compound & space group & system & measured & method & remark & result \\
\hline
Ti$_{5}$Sn$_{3}$ & P6$_{3}$/mcm & Pb substituting for Ti (PbTi) (8-fold site), 1 in 20 & - & r2SCAN+rVV10+SOC & - & substitution energy 3.25 eV \\
Nb$_{2}$WTiO$_{8}$(1 0 0) surface & Cmmm & 3.4 Å film & - & hybrid DFT (HSE06) & doubtful: it includes the strain energy of another functional's geometry & surface energy 1.33 J/m² \\
SnO & Pca2$_{1}$ & 2D sheet, 2 layers & - & vdW-DF & - & hole mass (harmonic mean over directions) 3.500 m_e \\
Ag$_{3}$Te(3 1 1) surface & Pm$\bar{3}$m & 7.7 Å film & - & hybrid DFT (HSE06) & - & ionization energy 5.49 eV \\
Fe$_{5}$GaAl$_{2}$ & I4/mmm & neutral Al vacancy (VAl), 32-atom cell, from the pure elements & - & DFT (r2SCAN) & doubtful: it relaxed to a cell whose proportions differ from the given one's by over 8% & formation energy 2.02 eV \\
Pb$_{2}$HgS$_{3}$(1 0 0) surface & C2/m & 12.0 Å film & - & DFT (LDA) & doubtful: it includes the strain energy of another functional's geometry & surface energy 0.37 J/m² \\
Sr$_{3}$CaAl$_{4}$O$_{10}$ & P1 & - & - & hybrid DFT (HSE06) & - & density 4.277 g/cm³; mean distance to the nearest neighbour 1.952 Å; lattice constant a 5.312 Å; lattice constant b 5.447 Å; lattice constant c 8.531 Å; mean distance from Ca to its 7 nearest neighbours 2.440 Å \\
MgLaYAl & F$\bar{4}$3m & - & - & mBEEF & - & density of states within about 0.4 eV of the Fermi level 0.582 states/eV per atom \\
Ti$_{4}$CrAlN$_{2}$ & P$\bar{6}$m2 & - & - & PET-OMat-S (machine-learned potential) & - & formation energy -0.99 eV per atom \\
Rb2AuCl & R-3m & - & - & mBEEF & - & electron effective mass 0.50 electron masses \\
Zr$_{2}$TaGe$_{6}$(0 0 1) surface & C222 & 13.9 Å film & - & hybrid DFT (HSE06) & - & calculated band gap 0.00 eV \\
Hf$_{3}$Zr$_{3}$GaBi$_{2}$ & P$\bar{6}$2m & neutral Hf on the Zr site (HfZr), 27-atom cell & - & hybrid DFT (HSE06) & - & density of states within about 0.4 eV of the Fermi level 0.298 states/eV per atom \\
Al4PAsSb2 & Amm2 & neutral Al-on-Sb antisite, 48-atom cell, from the pure elements & - & DFT (PBEsol) & - & formation energy 2.44 eV \\
ZrNbNO$_{3}$ & P2$_{1}$ & - & - & DFT (r2SCAN) & - & volume 11.3 Å³ per atom \\
3R-CaGe$_{2}$(11$\bar{2}$0) surface & - & 9.9 Å film & - & DFT (LDA) & - & work function 3.86 eV \\
Nb$_{8}$CuRh$_{7}$ & I4/mmm & middle pair & - & DFT (PBEsol) & - & density of states within about 0.4 eV of the Fermi level 0.845 states/eV per atom; interaction energy of the pair (negative for attraction) -0.026 eV \\
Ru$_{4}$FeGa$_{5}$(1 1 0) surface & P4/mmm & 8.4 Å film & - & hybrid DFT (HSE06) & - & density of states within about 0.2 eV of the Fermi level 0.381 states/eV per atom; spin polarisation near the Fermi level -12.96 %; largest spin moment on one atom 3.051 μB \\
La$_{2}$CuSn$_{6}$ & Amm2 & - & - & HISS & doubtful & density of states within about 0.2 eV of the Fermi level 0.165 states/eV per atom \\
Pb3SnSSe3 & Amm2 & neutral Se interstitial, 32-atom cell, from the pure elements & - & DFT (LDA) & doubtful: it includes the strain energy of another functional's geometry & formation energy 0.80 eV \\
Y$_{2}$ScAu$_{2}$(1 0 1) surface & P4/mbm & 11.8 Å film & - & hybrid DFT (HSE06) & - & calculated band gap 0.00 eV \\
TiPt7 & C2/m & Nb substituting for Ti, 1 in 4 & - & DFT (PBEsol) & - & substitution energy 0.84 eV \\
Mg$_{3}$Pd$_{2}$AuGa$_{3}$ & P$\bar{6}$2m & - & - & HSE03 & doubtful & density of states within about 0.4 eV of the Fermi level 0.264 states/eV per atom \\
minium (Pb$_{3}$O$_{4}$) & - & - & band gap 2.14 eV (red lead) & hybrid DFT (HSE06) & - & calculated widest gap near the Fermi level 2.171 eV; calculated gap between filled and empty levels 2.171 eV \\
HfNi$_{2}$Si$_{2}$ & I4/mmm & Sn substituting for Si (SnSi), 1 in 10 & - & PET-MAD-S 1.6 (machine-learned potential) & - & substitution energy 2.16 eV \\